First-principles data

PtFeO3 [Cmmm]; DFT (r2SCAN) (remark: doubtful); DOS near E_F (about ±0.4 eV): 0.343 states/eV per atom; spin polarization near the Fermi level: -56.02 %
Cu8PdSc3 [P3m1], neutral scandium vacancy (V_Sc) (next to 12 Cu, 1 Pd and 3 Sc), 36-atom host supercell; r2SCAN+SOC; DOS near E_F (about ±0.4 eV): 0.574 states/eV per atom
AgPt6Zr [P4/mmm]; DFT (PBEsol); DOS near E_F (about ±0.4 eV): 0.767 states/eV per atom; shear modulus (VRH average): 87.19 GPa; Young's modulus (Voigt–Reuss–Hill average): 233.5 GPa; elastic stiffness coefficient c11: 326.1 GPa; elastic stiffness coefficient c12: 200.7 GPa; elastic stiffness coefficient c13: 199.8 GPa
Ti4Hf3C2N5 [R3m], oxygen replacing nitrogen (O_N) (site 2 of 5), doped with 6.67% oxygen; optB88-vdW; DOS near E_F (about ±0.4 eV): 0.329 states/eV per atom
Ti5Mg [P-6m2]; hybrid DFT (HSE06); DOS near E_F (about ±0.4 eV): 0.659 states/eV per atom
NbSe2 [P-6m2], Sn substituting for Se (site 4 of 4), 1 in 24; MS0; DOS near E_F (about ±0.4 eV): 0.676 states/eV per atom
ScSrAs [I4/mmm], sodium replacing strontium (Na_Sr), substituted fraction x = 1/10; DFT (r2SCAN); DOS near E_F (about ±0.4 eV): 0.899 states/eV per atom
Fe8RuMo3 [P3m1], neutral molybdenum on the iron site (Mo_Fe) (site 2 of 4), 36-atom host supercell; DFT (r2SCAN) (remark: doubtful); DOS near E_F (about ±0.4 eV): 1.087 states/eV per atom; spin polarization near the Fermi level: -9.30 %; net magnetic moment of the simulation cell (spin only): 44.72 μ_B; largest atomic spin magnetic moment: 2.404 μ_B
Sc3VRu4 [P4/mmm], Mg substituting for Sc (14-fold site), 1 in 12; DFT (PBEsol); DOS near E_F (about ±0.4 eV): 0.667 states/eV per atom
BiIn [P4/nmm], sulfur replacing bismuth (S_Bi), substituted fraction x = 1/16; HSEsol; DOS near E_F (about ±0.4 eV): 0.237 states/eV per atom
Al5AgNi4 [P4/mmm]; DFT (PBEsol); DOS near E_F (about ±0.4 eV): 0.359 states/eV per atom
Zr6Ba2O13 [C2/m], neutral barium vacancy (V_Ba), 42-atom host supercell; vdW-DF2; DOS near E_F (about ±0.4 eV): 0.134 states/eV per atom